Computed values

Within vdW-DF-C09, a (010)-oriented MnRhS4 surface (space group P21/c, no. 14) (thickness t = 11.0 Å) (remark: doubtful: it includes the strain energy of another functional's geometry) is found to have a surface formation energy of 1.58 J m⁻².

Within DFT-PBEsol, W2CrMoO12 (space group Amm2) is found to have a cell volume per atom of 13.6 A^3/atom.